First-principles data

According to ωB97M-V/SMD//B3LYP-D4 with no outer waters, the uncharged aqueous species [Cd(C2H4NO2)2(H2O)2] (distorted octahedral, singlet, ligand bound by 2 amine N and 2 carboxyl O; ligand, in any protonation state: glycinate) has a smallest Wiberg bond order of the Cd–N(amine) bonds to the ligand of 0.16, a maximum Cd–N_amine Wiberg bond order to the ligand of 0.17, a min. WBI, Cd–O(ligand carboxyl) of 0.10, a largest Wiberg index of the Cd–O bonds to carboxyl donor atoms of 0.12 and a Wiberg bond order between Cd and coordinated water of 0.07.